First-principles data

Calculations on Ag6In5Ga (Immm) with r²SCAN yield a reflectance at 450 nm of 79 %, a reflectance at 550 nm of 71 %, a reflectance at 633 nm of 77 % and a reflectance at 650 nm of 78 %. Calculations on MnCr2O8 (P-3) with r²SCAN+U+rVV10 yield a Pugh's ratio B/G of 1.09, a P-wave velocity V_P of 4.52 km s⁻¹, a v_t of 2.90 km s⁻¹, a v_m of 3.18 km s⁻¹, a Debye temperature θ_D of 404 K and a minimum lattice thermal conductivity κ_min of 1.0 W m⁻¹ K⁻¹. Calculations on Au2InBi (R-3m) with r²SCAN yield a hyperbolic window width of 0.00 eV and an average interband ε₂ between 800 and 2500 nm of 43. Calculations on Sc2FeRh9 (P4/mmm) with r²SCAN yield a plasma energy of 4.86 eV, a √⟨v_F²⟩ of 4.00 ×10⁵ m/s, a ρ_0λ product of 9.35 ×10⁻¹⁶ Ω m², a smallest intraband plasma frequency of 4.15 eV, a maximum plasma energy ħω_p of 5.18 eV and a ρ × λ (best axis) of 8.46 ×10⁻¹⁶ Ω m².